Calculated properties

Ni₃Ba in #166, (11-20) facet, t_film = 10.2 Å by r²SCAN+rVV10 (remark: doubtful: the cells may be in different spin or electronic states, so their differences needn't come from the stated change) => electron work function 3.05 eV
NiPd₂VGe₂ in #115, (001) facet, t_film = 6.6 Å by PBEsol+DMFT => long-time d-shell moment in the paramagnet (maximum over sites) 1.470 μ_B, max. instantaneous d moment 2.302 μ_B
NiRuHfSi₂ in #119 by PBEsol => bulk modulus 203 GPa
W2TiMoSe8 in Cm, Ta substituting for W (site 2 of 2), 1 in 4 by r²SCAN+D3(BJ) => a 26.34 angstrom, unit cell dimension b 3.352 angstrom, lattice constant c 5.850 angstrom, average bond length at the dopant site (6 nearest neighbors) 2.564 angstrom, relative change in mean atomic volume 0.992 %
AlGaSb₂ in #31, (100) facet, t_film = 17.3 Å by MS1 => conduction band minimum below the vacuum level 3.85 eV
Mg2SiO4 in Fddd, (001) surface, 13.5 Å film by HSE06 => ⟨dNN⟩ 1.735 angstrom, film thickness (nucleus to nucleus) 12.26 angstrom, closest atom–atom distance 1.623 angstrom
Al₂O₃ in #60, Ge_Al, on 1 of 16 sublattice sites by PBEsol (remark: doubtful: the cell isn't fully relaxed) => net μ_spin per cell 1 μ_B, maximum site-projected spin moment 0.240 μ_B
BiSnRb in #186, neutral V_Sn, 24 atoms per supercell by r2SCAN => average nearest-neighbor outward relaxation at the defect site -0.131 angstrom, largest displacement magnitude among host-lattice atoms 0.138 angstrom
Sc₂N in #166, (11-20) facet, t_film = 9.6 Å by SevenNet-0 (machine-learned potential) => surface energy σ 1.49 J/m^2
CuY₂Mg₃ in #166, Sc_Y, on 1 of 8 sublattice sites by r2SCAN => a 5.829 angstrom, lattice constant c 14.03 angstrom, average bond length at the dopant site (16 nearest neighbors) 3.411 angstrom, relative change in mean atomic volume -1.388 %
Sn₆Co₄Y in #121 by PBEsol => a 6.604 angstrom, lattice constant c 9.294 angstrom, mass density 8.495 g/cm3, ⟨dNN⟩ 2.551 angstrom, closest atom–atom distance 2.482 angstrom
Pb4SnS2Se3 in R3m, P substituting for Se (site 3 of 3), 1 in 12 by r2SCAN (remark: doubtful) => ΔE_sub 1.53 eV
Y₈CSe₃S₄ in #166, La_Y (next to 3 S and 3 Se), on 1 of 16 sublattice sites by rev-vdW-DF2 (remark: doubtful: it includes the strain energy of another functional's geometry) => ΔE_sub 0.13 eV
RhIrBaB₂ in #119, S_B, on 1 of 10 sublattice sites by r²SCAN+SOC (remark: doubtful: it includes the strain energy of another functional's geometry) => ΔE_sub -0.49 eV
PdGeS₃ in #36, atomically thin sheet, 2-layer by r²SCAN+rVV10 => cleavage energy Ecl 0.27 J/m^2
Y6AsN2S2 in C2/m, (110) surface, 5.3 Å film by PBEsol => electron work function 2.90 eV
AuCaBa₂ in #99, Zr_Ba (9-fold site), on 1 of 16 sublattice sites by WC => DOS near EF (about ±0.4 eV) 0.965 states/eV per atom
Ga₂I₃ in #14, (100) facet, t_film = 12.8 Å by HSE06 => calculated direct gap Eg,dir 2.927 eV
rock-salt InAs in Fm-3m, Se substituting for As, 1 in 16 by r2SCAN => a 5.691 angstrom, average bond length at the dopant site (6 nearest neighbors) 2.889 angstrom, relative change in mean atomic volume 0.362 %
AlCo₈ in #139 by HSE06 => calculated band gap Eg 0.00 eV
Zr₄PN₂ in #63, neutral V_P, 28 atoms per supercell by HISS => DOS near EF (about ±0.4 eV) 0.351 states/eV per atom
Y2CuNi3Ge4 in P-4m2 by HSE06 => DOS near EF (about ±0.4 eV) 0.320 states/eV per atom
Ag₆RbCsTe₄ in #12 by MACE-MPA-0 (machine-learned potential) => enthalpy of formation -0.39 eV per atom
Zn₈SSe₇ in #156, neutral V_Se (site 7 of 7), 48-atom cell, chemical potentials of the pure elements by SOGGA11 (remark: doubtful: it includes the strain energy of another functional's geometry) => defect formation enthalpy ΔHf 2.60 eV
SnSi₃C₂Ge₂ in #6, neutral V_Si (site 5 of 6), 32 atoms per supercell by GFN1-xTB (tight binding) => DOS near EF (about ±0.4 eV) 0.298 states/eV per atom
Ba₂HFBr₂ in #115 by M06-SX => calculated largest energy gap near the Fermi level 5.165 eV, calculated HOMO-LUMO gap 5.165 eV
In₅Hf₂, (100) thin film, thickness ≈ 10 Å by v2-sregTM => electron work function 3.86 eV
Al₄CuPd₃La₂ in #115, neutral Cu_Pd (5-fold site), 30-atom cell, chemical potentials of the pure elements by HSE06 (remark: doubtful: it includes the strain energy of another functional's geometry) => defect formation enthalpy ΔHf 1.50 eV
Ag₄Pd₅Pt in #123 by MACE-MPA-0 (machine-learned potential) => lowest ω_opt(Γ) (< 0 if imaginary) 35.32 cm^-1
CdPb₂STe₂ in #164, (11-20) facet, t_film = 13.0 Å by optB86b-vdW (remark: doubtful: it includes the strain energy of another functional's geometry) => surface energy σ 0.49 J/m^2
SrRh2As2 in P21/c, (001) surface, 16.7 Å film by HSE12s => calculated band gap Eg 0.00 eV
Rh4CuZn3 in I4/mmm, neutral Rh-on-Cu antisite, 32-atom cell by r2SCAN => DOS near EF (about ±0.4 eV) 0.935 states/eV per atom